First-principles data

| compound | symmetry | system | functional | harmonic vibrational frequency (64-site supercell, single k-point) [cm⁻¹] |
|---|---|---|---|---|
| diamond cubic Si | Fd-3m | Al on Si's site next to interstitial O, charge +1, C2v symmetry, local vibrational mode: the highest of 3, shared by the defect's O and Al | PBEsol at r2SCAN's lattice | 620 |